Computed values

- InP, substitutional cadmium impurity at the indium site complexed with a hydrogen interstitial, charge 0, atom: P with 1 Cd at 2.48 Å and 3 In at 2.54 to 2.55 Å, 2.5 Å from the defect: HSE06 ΔSCF on r2SCAN geometries (remark: such values missed their lab check, which had only other elements; one k-point can split like atoms by about 0.3 eV) P 2p core-level binding energy shift from the defect-free crystal -0.17 eV
- 2H-WSe$_2$, substitutional molybdenum impurity at the tungsten site complexed with a substitutional phosphorus impurity at the selenium site, 2H polytype, at the measured lattice, charge -1, atom: P with 2 W at 2.43 Å and 1 Mo at 2.44 Å, part of the defect: r2SCAN ΔSCF (remark: such values missed their lab check, which had only other elements) P 2p core-level binding energy shift relative to substitutional P on the Se site in charge state -1 0.01 eV, initial-state P 2p binding-energy shift with respect to the P_Se defect with charge -1 0.05 eV, core-hole screening contribution to the P 2p binding-energy shift with respect to substitutional P_Se with charge -1 -0.04 eV
- quartz-type GeO$_2$, substitutional phosphorus impurity at the germanium site complexed with a substitutional yttrium impurity at the germanium site, charge 0, atom: P with 4 O at 1.49 to 1.57 Å, part of the defect: HSE06 ΔSCF on r2SCAN geometries (remark: such values missed their lab check, which had only other elements) P 2p core-level binding energy shift relative to substitutional P on the Ge site in charge state +1 -1.17 eV